DFT results

GGA-PBEsol predicts that InAl<sub>2</sub>P<sub>3</sub> (#119) has an arithmetic mean of the Voigt and Reuss shear moduli of 40.43 GPa, a VRH Young's modulus of 103.8 GPa, a C11 of 143.2 GPa, a C12 of 36.29 GPa and a C13 of 61.93 GPa.

HSE gives Cd<sub>5</sub>SSe<sub>3</sub>Te (#160) a calculated band gap of 0.8 eV.

rSCAN predicts that Nb<sub>2</sub>CdC (#194) has a volume of 16 Å³/atom.

PBEsol+SOC gives MgMoNi<sub>2</sub>C (#123) a magnetic moment of 0.3 μB per atom.